Simulation summary

[rev-vdW-DF2] Si(001)-2×1 with adsorbed H on all spectator sites, band of the symmetric Si-B stretch of BH2 bonded to two Si (mixed with the motion of the slab's own bonds; one mode per cell) at the reacting site after the step B2H6(g) → BH3* + BH3(g) (at the two atoms of one dimer (bare Si and bare Si)), slab model with a cell area of 2.4 nm² (remark: not checked against measurements; the product may have lower forms): infrared intensity per cell for polarization perpendicular to the surface = 0.3 km/mol
[PBEsol] hydroxylated monoclinic HfO2(-111), with 2.3 terminal OH and 2.3 bridging OH per nm², band of the rock of CH3 bonded to Si (the highest in wavenumber of 3 such; 3 modes per cell) at the reacting site after the step O-H* + SiMe3(NMe2) → O-SiMe3* + HNMe2, 1.3 nm² cell (remark: not checked against measurements; the product may have lower forms; rough, from few k-points): sum of the two in-plane components of the infrared intensity per cell = 340 km/mol
[PBEsol] α-cristobalite SiO2(101) with 4.9 single silanols per nm², band of the bend of OH bonded to Si (mixed with the motion of the slab's own bonds; the 2nd highest in wavenumber of 3 such; one mode per cell) at the reacting site before the step Hf-O-H* + ZrCl4 → Hf-O-ZrCl3* + HCl (earlier: HfCl4 binds at O-H and loses Cl as HCl, then H2O replaces the grafted group's Cl with OH, releasing HCl (three times)), 1.6 nm² cell (remark: not checked against measurements): infrared intensity per cell for polarization perpendicular to the surface = 5.0 km/mol
[r2SCAN+rVV10] hydroxylated α-Al2O3(1-102), with 4.1 terminal OH and 4.1 bridging OH per nm², band of the bend of OH bonded to Al (5 modes per cell), 1.2 nm² cell (remark: not checked against measurements): infrared intensity per cell for polarization perpendicular to the surface = 88 km/mol
[PBEsol] β-Si₃N₄(0001) covered with NH₂ (6.0 nm⁻²) and NH (6.0 nm⁻²), band of the scissor of NH2 bonded to Mo (one mode per cell) at the reacting site after the step N-MoF5* + NH3 → N-MoF4(NH2)* + HF (earlier: MoF6 binds at N-H and loses F as HF; one surface proton had also moved), slab model with a cell area of 1.5 nm² (remark: not checked against measurements; the product may have lower forms; rough, from few k-points): sum of the two in-plane components of the infrared intensity per cell = 11 km/mol
[r2SCAN+rVV10] otherwise H-saturated Ge(110) surface, band of the Si-Si stretch of SiH3 bonded to Si (mixed with the Ge-Si stretch of SiH2 bonded to Ge and Si; one mode per cell) at the reacting site after the step Si2H6(g) → Si2H5* + H* (at two bonded surface atoms (bare Ge and bare Ge)), slab model with a cell area of 1.4 nm² (remark: not checked against measurements; this method's intensities are noisy on Si and Ge, and weak ones by twofold or more; the product may have lower forms): infrared intensity per cell for polarization perpendicular to the surface = 0.8 km/mol